- ordered GaP0.5As0.5(0 0 1) (space group #12), 6.7 Å film: PBEsol mean distance to the nearest neighbour 2.342 Å, distance between the film's outermost nuclei 5.221 Å, shortest distance between two atoms 2.314 Å
- ordered Ta0.5Nb0.5(1 1 0) (space group #221), 11.6 Å film: PBEsol mean distance to the nearest neighbour 2.776 Å, distance between the film's outermost nuclei 9.117 Å, shortest distance between two atoms 2.746 Å
- Bi3Se4 (space group #166), ultrathin sheet, 1 layer: PBE+D3(BJ) mean distance to the nearest neighbour 2.903 Å, height between the outermost atoms 10.06 Å, lattice constant a 4.288 Å
- YSc2N3(0 1 0) (space group #71), 7.0 Å film: PBE mean distance to the nearest neighbour 2.262 Å, distance between the film's outermost nuclei 4.662 Å, shortest distance between two atoms 2.228 Å
- Ti4Al2CN(10-10) (space group #164), 5.2 Å film: PBEsol mean distance to the nearest neighbour 2.198 Å, distance between the film's outermost nuclei 5.804 Å, shortest distance between two atoms 1.997 Å
- HfSTe (space group #156), ultrathin sheet, 3 layers: PBE+D3(BJ) mean distance to the nearest neighbour 2.652 Å, height between the outermost atoms 15.73 Å, mean spacing of the layers 6.247 Å
- Li2MnO2F(0 1 0) (space group #9), 13.1 Å film: PBEsol mean distance to the nearest neighbour 1.909 Å, distance between the film's outermost nuclei 11.59 Å, shortest distance between two atoms 1.736 Å
- Cu4S3O, ultrathin sheet: PBEsol mean distance to the nearest neighbour 2.106 Å, height between the outermost atoms 0.877 Å, lattice constant a 6.050 Å, mean distance from O to its 4 nearest neighbours 2.026 Å, mean distance from S to its 4 nearest neighbours 2.240 Å
- TiSi, thin film exposing the (100) face, about 11 Å thick, with Zr for the outermost Ti: PBEsol mean distance to the nearest neighbour 2.651 Å, height between the outermost atoms 9.456 Å, distance from a replaced site to the nearest atom of the rest of the film 2.740 Å
- TiMoN2(10-10) (space group #164), 7.4 Å film: PBEsol mean distance to the nearest neighbour 2.069 Å, distance between the film's outermost nuclei 6.122 Å, shortest distance between two atoms 1.985 Å
- PdNiBi2(11-20) (space group #164), 6.3 Å film: PBEsol mean distance to the nearest neighbour 2.659 Å, distance between the film's outermost nuclei 4.195 Å, shortest distance between two atoms 2.584 Å
- Hg(11-20) (space group #191), 5.6 Å film: PBE mean distance to the nearest neighbour 3.312 Å, distance between the film's outermost nuclei 3.432 Å, shortest distance between two atoms 3.312 Å
- HfSn(11-20) (space group #166), 9.6 Å film: PBEsol mean distance to the nearest neighbour 2.957 Å, distance between the film's outermost nuclei 8.061 Å, shortest distance between two atoms 2.864 Å
- sanmartinite (ZnWO4), (0 1 0) surface, 11.6 Å film: PBE mean distance to the nearest neighbour 1.877 Å, distance between the film's outermost nuclei 10.22 Å, shortest distance between two atoms 1.801 Å
- chalcopyrite MgSiN2(1 1 0), 11.4 Å film: PBEsol mean distance to the nearest neighbour 1.805 Å, distance between the film's outermost nuclei 10.16 Å, shortest distance between two atoms 1.642 Å
- S-phase MgCuAl2(0 0 1), 14.2 Å film: PBEsol mean distance to the nearest neighbour 2.529 Å, distance between the film's outermost nuclei 13.40 Å, shortest distance between two atoms 2.463 Å
- AuInSn(1 1 0) (space group #12), 10.7 Å film: PBE mean distance to the nearest neighbour 2.801 Å, distance between the film's outermost nuclei 9.685 Å, shortest distance between two atoms 2.776 Å
- TaMo, thin film exposing the (010) face, about 14 Å thick ({110} on the underlying cubic axes), with W for the outermost Ta: PBEsol mean distance to the nearest neighbour 2.710 Å, height between the outermost atoms 11.34 Å, distance from a replaced site to the nearest atom of the rest of the film 2.714 Å
- HfSnS2Se2 (space group P2/m), sheet, 3 layers: PBE+D3(BJ) mean distance to the nearest neighbour 2.610 Å, height between the outermost atoms 15.15 Å, mean spacing of the layers 5.958 Å
- GaAl2N3(11-20) (space group #164), 8.7 Å film: r2SCAN mean distance to the nearest neighbour 1.947 Å, distance between the film's outermost nuclei 7.223 Å, shortest distance between two atoms 1.896 Å
- pyrite IrTe2(0 0 1), 6.5 Å film: PBE mean distance to the nearest neighbour 2.646 Å, distance between the film's outermost nuclei 4.969 Å, shortest distance between two atoms 2.641 Å
- P-AuBr, ultrathin sheet, 3 layers: r2SCAN+D3(BJ) (remark: doubtful) mean distance to the nearest neighbour 2.475 Å, height between the outermost atoms 16.51 Å, mean spacing of the layers 6.258 Å
- ordered Ge0.25Si0.75C(0 1 0) (space group #8), 5.7 Å film: PBE mean distance to the nearest neighbour 1.721 Å, distance between the film's outermost nuclei 6.336 Å, shortest distance between two atoms 1.312 Å
- Sb2SeTe2 (space group R3m), sheet, 2 layers: PBE+D3(BJ) mean distance to the nearest neighbour 2.946 Å, height between the outermost atoms 17.02 Å, mean spacing of the layers 9.776 Å
- CdHgSSe (space group R3m), (11-20) surface, 6.4 Å film: r2SCAN mean distance to the nearest neighbour 2.533 Å, distance between the film's outermost nuclei 4.684 Å, shortest distance between two atoms 2.486 Å
- HgZnSeTe(11-20) (space group #156), 4.3 Å film: PBEsol mean distance to the nearest neighbour 2.468 Å, distance between the film's outermost nuclei 2.615 Å, shortest distance between two atoms 2.376 Å
- Ga2Al3Sb5 (space group R3m), (11-20) surface, 8.8 Å film: PBE mean distance to the nearest neighbour 2.683 Å, distance between the film's outermost nuclei 7.227 Å, shortest distance between two atoms 2.669 Å
- zinc blende GaN(1 1 0) (space group #216), 15.9 Å film: PBEsol mean distance to the nearest neighbour 1.922 Å, distance between the film's outermost nuclei 14.40 Å, shortest distance between two atoms 1.844 Å
- PbSn4Se5 (space group I4/mmm), (110) surface, 12.0 Å film: PBEsol mean distance to the nearest neighbour 2.802 Å, distance between the film's outermost nuclei 9.059 Å, shortest distance between two atoms 2.775 Å
- Cu3BrI2(1 0 0) (space group #44), 8.5 Å film: PBE mean distance to the nearest neighbour 2.485 Å, distance between the film's outermost nuclei 6.800 Å, shortest distance between two atoms 2.399 Å
- Sc4CdPb(11-20) (space group #187), 10.0 Å film: PBEsol mean distance to the nearest neighbour 2.954 Å, distance between the film's outermost nuclei 7.856 Å, shortest distance between two atoms 2.823 Å
- β-Sn (space group I41/amd), (100) surface, 5.9 Å film: PBE mean distance to the nearest neighbour 2.957 Å, distance between the film's outermost nuclei 2.689 Å, shortest distance between two atoms 2.957 Å